Calculated properties

formula  space group  theory  Bader volume averaged over Re sites [Å³]  Bader volume averaged over Si sites [Å³]
monoclinic Re₄Si₇  Cm  DFT-r2SCAN  17.5  11.5